DFT results

Calculations on the Ag1 Ho1 Te2 (100) surface (P4̄2₁m) (3.5 Å film) with PBEsol yield a surface energy γ of 0.55 J/m^2.
Calculations on the Hf1 N4 Nb2 V1 (112̄0) surface (P3m1) (7.4 Å film) with PBEsol yield a surface energy γ of 2.70 J/m^2.
With LAK, we obtain for the Al1 As1 Cd1 Se1 (112̄0) surface (R3m) (8.2 Å film) (remark: doubtful: it includes the strain energy of another functional's geometry) a surface energy γ of 0.54 J/m^2.
Calculations on the Y2 Zn3 Zr1 (101̄0) surface (P3̄m1) (12.6 Å film) with PBEsol yield a surface energy γ of 1.39 J/m^2.
Calculations on the (10-11) surface of WPd4 (R-3m) (9.5 Å film) with r²SCAN+SOC (remark: doubtful: it includes the strain energy of another functional's geometry) yield a surface energy γ of 1.99 J/m^2.
With PBEsol, we obtain for the Al1 Hf2 Si2 (100) surface (Immm) (5.7 Å film) a surface energy γ of 2.06 J/m^2.
With PET-OMAD-S (machine-learned potential), we obtain for the In1 Pd1 Ti1 (101̄0) surface (P6₃/mmc) (16.0 Å film) a surface energy γ of 1.70 J/m^2.
Calculations on the Ag3 Ca4 Rh1 (101̄0) surface (R3̄m) (7.3 Å film) with HSEsol (remark: doubtful: it includes the strain energy of another functional's geometry) yield a surface energy γ of 0.78 J/m^2.
Calculations on the (010) surface of PtSeTe (P21/m) (9.8 Å film) with LDA (remark: doubtful: it includes the strain energy of another functional's geometry) yield a surface energy γ of 1.16 J/m^2.
With SevenNet-0 (machine-learned potential), we obtain for the Ni4 Rh1 (110) surface (I4/m) (11.9 Å film) a surface energy γ of 2.25 J/m^2.
With MACE-MPA-0 (machine-learned potential), we obtain for the (010) surface of IrIn2BiO8 (Cmmm) (10.4 Å film) (remark: not the ground state) a surface energy γ of 0.36 J/m^2.
Calculations on the Al2 As1 B3 P4 (112̄0) surface (R3m) (6.9 Å film) with r²SCAN+D4 yield a surface energy γ of 1.04 J/m^2.
Calculations on the (0001) surface of hcp Ca (P63/mmc) (9.6 Å film) with MEAM (force field) yield a surface energy γ of 0.35 J/m^2.
Calculations on the Cu1 Ni2 Sn4 (101̄1) surface (R3̄m) (3.6 Å film) with PET-MAD-S 1.6 (machine-learned potential) yield a surface energy γ of 0.86 J/m^2.
Calculations on the Rh2 W1 (010) surface (Pnma) (4.3 Å film) with SOGGA (remark: doubtful: it includes the strain energy of another functional's geometry) yield a surface energy γ of 2.98 J/m^2.
With TM, we obtain for the thortveitite-type Sc₂Ge₂O₇ (110) surface (10.3 Å film) (remark: doubtful: it includes the strain energy of another functional's geometry) a surface energy γ of 1.04 J/m^2.
With r2SCAN, we obtain for the Au1 P1 Sr1 (112̄0) surface (P6̄m2) (8.5 Å film) a surface energy γ of 0.84 J/m^2.
With HSE06, we obtain for the Sb1 Se1 Zr1 (100) surface (Immm) (5.6 Å film) (remark: doubtful: it includes the strain energy of another functional's geometry) a surface energy γ of 1.05 J/m^2.
With r2SCAN, we obtain for the Cd1 S4 Zn3 (010) surface (Pmn2₁) (13.4 Å film) a surface energy γ of 0.58 J/m^2.
Calculations on the Br1 F2 Hg1 Rb1 (110) surface (P2₁/m) (15.6 Å film) with HISS (remark: doubtful: it includes the strain energy of another functional's geometry) yield a surface energy γ of 0.10 J/m^2.
Calculations on the Ag3 La1 Zn2 (101̄0) surface (P6₃/mmc) (3.9 Å film) with r2SCAN yield a surface energy γ of 0.99 J/m^2.
Calculations on the Ge2 La2 N1 Sc2 (100) surface (I4/mmm) (10.9 Å film) with HSE06 (remark: doubtful: it includes the strain energy of another functional's geometry) yield a surface energy γ of 1.40 J/m^2.
With SOGGA, we obtain for the Ru5 Si4 Ta1 (110) surface (P4/mmm) (4.1 Å film) (remark: doubtful: it includes the strain energy of another functional's geometry) a surface energy γ of 2.54 J/m^2.
Calculations on the Bi2 Hg1 Sn2 (100) surface (P1̄) (8.8 Å film) with SCAN+rVV10 (remark: doubtful: it includes the strain energy of another functional's geometry) yield a surface energy γ of 0.55 J/m^2.